Computed values

According to DFT-HSE06, NaRuF6 (R-3) (+0.5% biaxial strain in the (0001) plane) (remark: doubtful: it relaxed to a cell whose proportions differ from the given one's by over 8%) has a lowest optical phonon at the zone centre (negative if imaginary) of 23.29 cm⁻¹.

At the optB88-vdW level, TiTaNbIr (F-43m) shows a lowest optical phonon at the zone centre (negative if imaginary) of 148.1 cm⁻¹.

In the lab, unstrained V2O5 (Pmmn) shows an electronic permittivity of 4 and a refractive index of 2.42. According to DFT-PBEsol, B-divanadium pentoxide (+1.5% biaxial strain parallel to (010)) has a lowest optical phonon at the zone centre (negative if imaginary) of 98.10 cm⁻¹, a mean electronic relative permittivity of 8.976 and a long-wavelength refractive index (mean over directions) of 2.996.

According to r2SCAN+D3(BJ), C2BrNO (P-1) (at 4.5 GPa) has a lowest optical phonon at the zone centre (negative if imaginary) of 59.43 cm⁻¹.

According to DFT-HSE06, CoPt3 (C2/m) (+1.2% biaxial strain in the (001) plane) has a lowest optical phonon at the zone centre (negative if imaginary) of 83.12 cm⁻¹.

At the DFT-r2SCAN level, SrB2PtO6 (R-3) (+2% biaxial strain in the (11-20) plane) shows a lowest optical phonon at the zone centre (negative if imaginary) of 110.0 cm⁻¹, a mean electronic relative permittivity of 4.112 and a long-wavelength refractive index (mean over directions) of 2.028.

According to DFT-r2SCAN, Li₃NbO₄ (trilithium niobate) (No. 121) has a lowest optical phonon at the zone centre (negative if imaginary) of 256.0 cm⁻¹, a mean electronic relative permittivity of 3.049, a long-wavelength refractive index (mean over directions) of 1.746 and a birefringence (extraordinary less ordinary index) of -0.012.

At the PET-OMat-S (machine-learned potential) level, AuPd₂Zr (No. 139) (external pressure of 20 GPa) shows a lowest optical phonon at the zone centre (negative if imaginary) of 142.6 cm⁻¹.